First-principles data

| compound | method | remark | result |
|---|---|---|---|
| B-site O substitutional in a freestanding hexagonal BN sheet | dielectric-dependent range-separated hybrid r2SCAN | - | thermodynamically stable charge state with the Fermi level at mid-gap 0.00 e; maximum stable defect charge q_max 1 e; stable charge state, min. -1 e |
| free-standing 2H-WS₂ monolayer with Y at the S site | dielectric-dependent range-separated hybrid r2SCAN | - | thermodynamically stable charge state with the Fermi level at mid-gap 0.00 e; maximum stable defect charge q_max 1 e; stable charge state, min. -1 e |
| free-standing 2H-WSe₂ monolayer with Ga at the W site | r2SCAN+rVV10 | - | thermodynamically stable charge state with the Fermi level at mid-gap 0.00 e |
| Cl_ad on free-standing ML 2H-MoTe₂ | HSE06 | - | thermodynamically stable charge state with the Fermi level at mid-gap -1 e; maximum stable defect charge q_max 1 e; stable charge state, min. -1 e |
| a vacancy of S in free-standing monolayer MoS2 (2H) under 4% biaxial tension | HSE06 | - | thermodynamically stable charge state with the Fermi level at mid-gap 0.00 e; maximum stable defect charge q_max 0.00 e; stable charge state, min. -1 e |
| S on Sn's site in free-standing monolayer 1T-SnS2 | HSE06 | a further charge may be stable; a charge is only barely stable | thermodynamically stable charge state with the Fermi level at mid-gap 0.00 e; maximum stable defect charge q_max 2 e; stable charge state, min. -1 e |
| Se_Ga point defect in suspended monolayer GaSe | HSE06 | - | thermodynamically stable charge state with the Fermi level at mid-gap -1 e; maximum stable defect charge q_max 1 e; stable charge state, min. -1 e |
| free-standing 2H-MoSe₂ monolayer with Re at the Mo site | rev-vdW-DF2 | - | thermodynamically stable charge state with the Fermi level at mid-gap 1 e |
| Sn on In's site in free-standing monolayer InSe | rev-vdW-DF2 | - | thermodynamically stable charge state with the Fermi level at mid-gap 1 e |
| Se interstitial inside the layer of free-standing monolayer 1T-PtSe₂ | dielectric-dependent range-separated hybrid r2SCAN | a further charge may be stable | thermodynamically stable charge state with the Fermi level at mid-gap 0.00 e; maximum stable defect charge q_max 1 e; stable charge state, min. -1 e |
| Ti substitutional at the Hf site of freestanding single-layer 1T-HfS₂ | rev-vdW-DF2 | - | thermodynamically stable charge state with the Fermi level at mid-gap 0.00 e |